First-principles data

H interstitial in amorphous In-Ga-Zn-O (In:Ga:Zn = 4:2:3) | r2SCAN (remark: a learned potential made the glass; not checked against measurements; the RPA puts such levels lower in energy) | SD over samples of ε(+1/-1) (most stable site for each charge, hydride only at q = -1): 0.17 eV